First-principles data

RbVO2(SeO4)·3H2O [P21], (100) surface, ending in H over O and O, from the bulk band edges; DFT-r2SCAN; electron affinity (EA): 4.0 eV
Cu2In2SeS3 (1 1 0) surface [C2, #5], outermost layer S, subsurface In, from the bulk band edges; DFT-r2SCAN; electron affinity (EA): 5.0 eV
Rb2PuO2Cl4 [C2/m], (001) surface, ending in Rb over O, from the bulk band edges; DFT-HSE06; electron affinity (EA): 4.5 eV
ZnInAlTe3Se (0 0 1) surface [P1, #1], outermost layer a half layer of In, subsurface Te, from the bulk band edges; r2SCAN+rVV10; electron affinity (EA): 3.5 eV
Bi2AsS2 [C2/m], (20-3) surface, ending in S over S and As, from the bulk band edges; r2SCAN+rVV10; electron affinity (EA): 4.8 eV
U(P2S6)2 (1 0 1) surface [I41/a, #88], outermost layer 2 S, subsurface S and P, from the bulk band edges; DFT-HSE06; electron affinity (EA): 4.7 eV
Ba3SrMo4O16 (barium strontium molybdenum oxide) [P1, #1], (0 1 1) facet, outermost layer 2 O, subsurface 2 O and Ba2Mo2, from the bulk band edges; DFT-r2SCAN; electron affinity (EA): 2.8 eV
Ca2(C2O4)Cl2·2H2O [C2/m], (110) surface, ending in Ca over OH, from the bulk band edges; DFT-HSE06; electron affinity (EA): 2.0 eV